PET-OMat-S (machine-learned potential) gives the H_i^× defect in SnGeSi10 in P1 (24-atom supercell, elemental reference states) an E_f of 1.2 eV. DFT (LDA) gives double perovskite Sr2LiReO6 in Fm-3m (remark: doubtful) a reciprocal of the direction-averaged inverse hole effective mass of 1.455 m_e. DFT-PBE predicts that InGaAl2Sb4 in R3m (remark: doubtful: it includes the strain energy of another functional's geometry) has an enthalpy of formation of -0.2 eV per atom. MACE-MPA-0 (machine-learned potential) gives CaMnZn2 in P4/nmm (remark: doubtful: it relaxed to a cell whose proportions differ from the given one's by over 8%) a polycrystalline shear modulus in the Voigt-Reuss-Hill approximation of 4.53 GPa, a Young's modulus (Voigt–Reuss–Hill average) of 13.08 GPa, an elastic modulus C11 of 43.72 GPa, an elastic modulus C12 of 40.61 GPa, an elastic modulus C13 of 35.97 GPa and an elastic modulus C33 of 37.91 GPa.